Simulation summary

At the HSE06 ΔSCF on r2SCAN+rVV10 geometries level, a Hf atom (bonded to 4 Cl, and to 2 N of the surface) of intact adsorbed HfCl4 on non-crystalline Si3N4 functionalized with NH2 at 4.3 groups/nm² and NH at 4.3 groups/nm² (areal coverage of 0.86 per square nanometer) (remark: not checked against measurements; one small patch, and a learned potential made the glass; the surface is metastable, as it has a lower form; less sure, as electrons probably drifted into a level that the hole pulls down; less sure for a transition metal in a compound) shows a Hf 4f7/2 XPS peak shift in binding energy, referenced to Hf with 4 bonded Cl neighbours in HfCl4 vapour of -3.05 eV.

At the LDA level, Hf0.5Zr0.5O2 in space group Pca2₁ (No. 29) (single-domain (011) epitaxial film at -2% in-plane biaxial strain, single Hf16Zr16O64 SQS, 1 ∥ long axis, 3 ∥ polarization defined relative to the fluorite phase) (remark: not checked against measurements) shows an e33 of -1.79 C/m², an e31 of -0.80 C/m², an e32 of -1.39 C/m², an e15 of -0.01 C/m² and an e24 of 0.90 C/m².

At the DD-r2SCAN level, substitutional platinum on the hafnium site in ordered Hf0.5Zr0.5O2 (#7) (total magnetic moment 1 μB for q = -1 and 0 μB for q = -2, metastable configuration at q = -1) (remark: the host also self-traps holes; such values missed their lab check) shows an emission bandwidth at 0 K for hole capture by a center of charge -2 of 0.48 eV.

At the CCSD(T)//ωB97X-D3(BJ) level, gaseous Re(O)Me (name: methyloxorhenium) (remark: not checked against measurements; a ground state's spin is unsure) shows an adiabatic ionization potential of 8.35 eV, an adiabatic electron affinity (EA_a) of 1.08 eV and a vertical electron detachment energy of the anion of 1.22 eV.

According to LAK on r2SCAN geometries, an O atom (bonded to 4 In; 3.58 Å from the defect) at interstitial H (charge +1; as a hydroxyl; nearest metals In at 2.4 Å, Ga at 2.6 Å, In at 2.7 Å, In at 2.9 Å and Ga at 3.2 Å) in a-In-Ga-O (cation ratio In:Ga = 3:1) (remark: such values missed their lab check; a learned potential made the glass) has a ¹⁷O quadrupole coupling constant (C_Q) of 3.81 MHz.

At the optB88-vdW//rev-vdW-DF2 level, TiI2* + H* → TiI* + HI* on the Si-terminated TiSi(210) surface (b < c < a) (remark: this method puts whole depositions too far uphill) shows a reaction energy E_rxn, non-interacting separate adsorbates of 2.12 eV.

At the RPBE//r2SCAN+rVV10 level, the reaction WF6 → WF5* + F* (dissociative adsorption) on clean ruthenium (0001) surface (1.01 nm² simulation cell) (remark: not checked against measurements) shows an adsorption energy of the reactant before it reacts (negative values mean binding) of 0.94 eV, a reaction energy with the separated reactants as the zero of energy, to the product of 0.89 eV and an energy change from the separated reactants to the product, at the best site located of 0.73 eV.

According to ωB97X-D3(BJ), the entrance-channel complex of the gas-phase Si(OCH3)3(CH2CH2CH3) + Si(CH3)(OSiH3)3 → Si(CH3)(OCH3)2(CH2CH2CH3) + Si(OCH3)(OSiH3)3 reaction (singlet; second reactant: a molecular model of a methyl; surface modeled: a low-k organosilicate) has a S − ΣS(free reactants) at 298 K, 1 bar of -196.3 J/(mol K) and a sum of Hirshfeld atomic charges Σq over the fragment from reactant 1 of 0.08 e.

According to RPBE//rev-vdW-DF2, cyclo[C(CH2)CHCHCHCH] adsorbed on Sc/Si-terminated ScSi(010) (axes c < a < b) (remark: the same calculation in rev-vdW-DF2 missed its lab check on binding energies) has a harmonic ΔG_ads at 200 °C, 10 Pa of -0.73 eV, a harmonic ΔG_ads at 300 °C, 10 Pa of -0.45 eV and a harmonic ΔG_ads at 400 °C, 10 Pa of -0.19 eV.

According to HSE06 on r2SCAN geometries, an O atom (bonded to 1 In, 1 Ga and 2 Zn; 4.00 Å from the defect) at an O vacancy (charge +2; the missing O was bonded to 2 In and 2 Zn; nearest metals Zn at 2.1 Å, In at 2.1 Å, In at 2.5 Å, Zn at 2.7 Å and Zn at 3.3 Å) in amorphous oxide with a metal composition of In:Ga:Zn = 1:1:2 (remark: such values missed their lab check; a learned potential made the glass) has a ¹⁷O quadrupole coupling constant (C_Q) of 3.41 MHz.

According to r2SCAN+rVV10, the reaction AsH3(g) → AsH2* + H* (dissociative adsorption) at the two atoms of one dimer (bare Si and bare Si) on clean strained-Si (001) surface (2×1, +1.5% in-plane strain) (2.44 nm² simulation cell) has a zero-point energy correction to the activation energy from the adsorbed state of -0.09 eV, a ZPE correction to the apparent activation barrier, measured from the separated reactants of -0.01 eV, a zero-point vibrational energy (ZPVE) correction to the adsorption energy of the reactant before it reacts of 0.08 eV and a ZPE correction to the reaction energy, separated reactants → product of 0.07 eV.

At the r2SCAN+rVV10 level, SiCl4 adsorbed on α-quartz SiO2(10-10) with 7.6 vicinal silanols per nm² (molecular adsorbate, areal density 0.76 nm⁻²) shows a net Bader charge of the adsorbate of 0.01 e and an adsorption-induced vacuum level shift of -0.02 eV.

According to r2SCAN+rVV10, t-Hf0.5Zr0.5O2:Zn (P42/nmc) with 3.12% Zn on the cation sublattice and 1.56% charge-compensating V_O on the O sublattice (ε_xx = ε_yy = 0% referred to the polar phase's (111) plane, this phase's own lowest-energy orientation, one SQS realization, Zr16Hf15ZnO63) has a mass per unit volume of 8.102 g/cc and an effective phonon frequency of the polar modes of 185 cm^-1.

At the r2SCAN+rVV10 level, the reaction Si-N + H2O → Si-OH + H-N of one molecule with one Si-N bond in amorphous SiBCN (hydrogen content 8 at.%, cell composition Si28B24N54C8H10) (at one representative 1.74 Å Si–N bond, attacked Si coordinated by 4 N, leaving N by 1 B and 2 Si at 116° and 121° to that bond) (remark: not checked against measurements; the glass is a bond-switching model; other bonds change too; this glass's gap and easiest reactions may be those of defects) shows an energy of the unreacted molecule adjacent to the bond vs. the isolated molecule and guest-free glass of 0.11 eV.

According to DD-PBE0, interstitial O in amorphous In-Zn oxide (In:Zn = 1:2) (at a site where it rests at charge 0 as a peroxide ion, with O bonded to In at 2.18 Å, In at 2.23 Å, In at 2.32 Å, and O bonded to Zn at 2.02 Å, Zn at 2.05 Å, Zn at 2.27 Å) (remark: a learned potential made the glass; not checked against measurements, and a related check on crystals missed; one site in one model; includes a lasting rearrangement of the glass) has a transition level ε(0/2−) measured down from the CBM of 0.85 eV and a transition level ε(0/2−) measured from the VBM of 1.76 eV.

At the RPBE + transition-state theory with a kT/h prefactor level, a V_O centre in the near-interface region of the SiO2/4H-SiC(11-20) system (0.0 Å into the amorphous SiO2 from interface 1, total charge 0, reaction: Si-Si + H2 → Si-H + H-Si) (remark: one path at one site in one model; may include a change elsewhere in the stack; the reactants have a lower arrangement; not checked against measurements) shows an order of magnitude, log10(k/s⁻¹), of the forward rate with zero-point vibrational energy correction at 125 °C of -9.0 and an order of magnitude, log10(k/s⁻¹), of the forward rate with zero-point vibrational energy correction at 400 °C of 0.2.

According to PBE0-D3(BJ), the gas-phase reaction SiH3(nPr) → SiH4 + propene (remark: not checked against measurements) has a ΔH_298K for the reaction of 123.8 kJ mol⁻¹ and a ΔrS(298 K, 1 bar) of 141 J/(mol K).

According to PBEsol ΔSCF on r2SCAN+rVV10 geometries, a surface O atom (bonded to 2 Hf, and to W of the adsorbate; level with the adsorbate-free surface's top heavy atom) beside intact adsorbed WF6 on bare, unpassivated (-111) surface of the monoclinic polymorph of HfO2 (areal coverage of 0.76 per square nanometer) (remark: its lab check passed, but had no case like this; at best metastable, as a reacted form is lower) has an E_B(O 1s) (adsorbate-free surface E_vac = 0, calibrated to one experimental line) of 536.78 eV and an O 1s CLS relative to the substrate component of 1.13 eV.

At the HSE06 at r2SCAN's lattice level, a pair made of substitutional calcium on the gallium site and a hydrogen interstitial in α-GaN (charge 0, Cs symmetry, local vibrational mode: the highest of 4, mainly a stretch of N-H) shows a harmonic frequency of 3447 cm^-1.

At the r2SCAN+rVV10 level, the reaction O-H* + Hf(MeCp)2Me(OMe) → O-Hf(MeCp)2Me* + MeOH (Hf(MeCp)2Me(OMe) = methoxo(methyl)bis(methylcyclopentadienyl)hafnium) on hydroxylated monoclinic ZrO2(-111) with 4.5 bridging OH nm⁻² (1.33 nm² periodic slab model) shows a length of the new Hf-O bond in the product of 1.94 Å.

At the optB88-vdW//rev-vdW-DF2 level, the reaction PtCl2(CO)2(g) + 2/3 Si3H8(g) → PtSi(s) + SiCl2(g) + 2 CO(g) + 8/3 H2(g) (remark: this method missed its lab check, putting depositions too far uphill) shows an electronic reaction energy ΔE_r of -0.58 eV, a reaction free energy at 200 °C with each gas at 1 bar of -3.16 eV, a reaction free energy at 300 °C with each gas at 1 bar of -3.64 eV and a reaction free energy at 400 °C with each gas at 1 bar of -4.12 eV.

At the HSE06 on r2SCAN+rVV10 geometries level, GaN with 8.33% cation-site B doping in the layered-hexagonal (h-BN-type) phase, layers held planar (epitaxially strained to the (0001) plane of the wurtzite phase at +2% biaxial strain, single Ga44B4N48 SQS) (remark: not checked against measurements) shows a total energy difference with respect to the wurtzite-phase film of 414.6 meV per formula unit.

According to CCSD(T)//PBE0-D3(BJ), the gas-phase reaction TaCl4(NiPr2) → TaHCl4 + iPrN=CMe2 (remark: not checked against measurements) has a ΔH_298K for the reaction of 194.4 kJ mol⁻¹.

According to ωB97M-V//ωB97X-D3(BJ), the gas-phase dissociation InH2(NMe3)⁻ → InH(NMe3)⁻ (as loosely held pieces) + H (remark: not checked against measurements) has a dissociation energy (T = 0 K) of 2.71 eV.